- amorphous phase of In-Ga-Zn-O with 3:1:1 cation stoichiometry, O atom (bonded to 2 In, 1 Ga and 1 Zn; 3.93 Å from the defect) at interstitial H (charge -1; as H on metal; nearest metals In at 1.8 Å, In at 2.2 Å, Ga at 2.9 Å, In at 3.0 Å and Zn at 3.7 Å): r2SCAN meta-GGA (remark: not checked against measurements; a learned potential made the glass; usually not the lowest form at this charge; includes a lasting rearrangement of the glass; without the cell's charged background, about 0.2 eV higher per unit of positive charge; with the core hole its sign may differ) initial-state O 1s binding-energy shift (relative to its element's mean in the defect-free film) 0.72 eV, initial-state O 1s binding-energy shift (relative to the same atom without the defect) 0.08 eV
- a single Cu adatom on one layer of pseudomorphic Nb on W(110): DFT (PBEsol) (remark: not checked against measurements; the added element's arrangement is assumed) hopping diffusion barrier in the easiest direction 0.262 eV
- monoclinic hafnium oxide, Fe_i defect, charge -1, spin 1/2, about C1 symmetry, nucleus: Hf with 7 O at 2.05 to 2.30 Å and 1 Fe at 2.62 Å, 2.62 Å from the atom with the most spin: PBEsol on HSE06 geometries net spin on the atom (in its Voronoi cell) -0.026 electrons
- pristine Cu(111) against a methylated amorphous SiO2 model of SiOCH bearing 2.8 Si-CH3 and 1.4 OH groups per nm², initial uptake of Si2Cl6 after the inhibitor (dimethylamino)trimethylsilane (100 Pa; a layer with a one-molecule gap in each cell wherever it stays, which leaves SiOCH with none), precursor pressure of 10 Pa: transition-state theory on optB88-vdW//r2SCAN+rVV10 (no better than guessing on published processes) (remark: r2SCAN+rVV10 missed its lab check on sticking probabilities; first steps on ideal surfaces, not a film's selectivity; one patch of a glass that a learned potential made; the slab may have a lower form; this approach missed its lab check on selectivity; uptake on Cu(111) may be too low) log10 of the uptake rate on Cu(111) over that on SiOCH (250 °C) 1.4, log10 of the uptake rate on Cu(111) over that on SiOCH (400 °C) 1.2
- amorphous Ga2O3 (a-Ga2O3), O atom (bonded to 3 Ga; 3.01 Å from the defect) at an O vacancy holding one H (charge +1; as H on metal; the missing O was bonded to 3 Ga; nearest metals Ga at 1.7 Å, Ga at 1.9 Å, Ga at 2.5 Å, Ga at 3.1 Å and Ga at 3.5 Å): HSE06 on r2SCAN geometries (remark: such values missed their lab check; a learned potential made the glass) quadrupole coupling C_Q of ¹⁷O 5.69 MHz
- antiperovskite InNSc3 in Pm-3m, crystal structure from r2SCAN: DFT (PBEsol) ballistic conductance per area (across the (001) plane) 0.377 ×10¹⁵ S/m², ballistic conductance per area (across the (110) plane) 0.368 ×10¹⁵ S/m², ballistic conductance per area (across the (111) plane) 0.371 ×10¹⁵ S/m²
- the reaction CH2CHCH* + O* → CHCHCH* + OH* on Mo(110): rev-vdW-DF2 (remark: not checked against measurements) reaction energy (each species adsorbed separately) 0.68 eV
- gas-phase ligand-exchange intermediate (reactants GaF3 + Al(CH3)2Cl, products GaClF2 + Al(CH3)2F), singlet state, old and new bonds both present: ωB97X-D3(BJ) Al-F distance (bond that the reaction forms) 1.82 Å, Al-F Mayer bond order (bond that the reaction forms) 0.59
- O vacancy in amorphous In–Ga–Zn–O with a cation ratio In:Ga:Zn of 5:1:3, S5 (168-atom structural model): HSE06 + transition-state theory with r2SCAN prefactors (remark: a learned potential made the glass; not checked against measurements) log10 of the defect's diffusivity in cm²/s (at 100 °C, Fermi level at the conduction band minimum, with trapping at charge 0) -20.0, log10 of the defect's diffusivity in cm²/s (at 200 °C, Fermi level at the conduction band minimum, with trapping at charge 0) -16.0, log10 of the defect's diffusivity in cm²/s (at 300 °C, Fermi level at the conduction band minimum, with trapping at charge 0) -13.4, log10 of the defect's diffusivity in cm²/s (at 400 °C, Fermi level at the conduction band minimum, with trapping at charge 0) -11.6
- polar orthorhombic (Pca21) ZrO2 with Y on 6.25% of the cation sites and F on 3.12% of the anion sites, no applied stress, random alloy modelled by one Zr30Y2O62F2 SQS, single-domain, axis convention: 1 the longest axis, 3 parallel to P on the fluorite-referenced branch: r2SCAN meta-GGA (remark: not checked against measurements) piezoelectric constant e33 -1.38 C/m², piezoelectric constant e31 -1.81 C/m², piezoelectric constant e32 -1.79 C/m², piezoelectric constant e15 -0.30 C/m², piezoelectric constant e24 0.71 C/m²
- the gas-phase reaction Al(N(CH3)2)2(CH3O) → Al(N(CH3)2)2 + CH3O: CCSD(T)//PBE0-D3(BJ) (remark: not checked against measurements) reaction enthalpy at 298 K 482.8 kJ/mol
- gaseous Ni(CO)3(PF3), name: tricarbonyl(trifluorophosphine)nickel: binary-encounter-Bethe (BEB) theory on Hartree-Fock orbitals with an ωB97M-V threshold (remark: not checked against measurements; its ionization threshold is unsure; Hartree-Fock's electronic state may differ from DFT's) peak total electron-impact ionization cross section 15.3 Å², electron energy at the peak of the ionization cross section 115 eV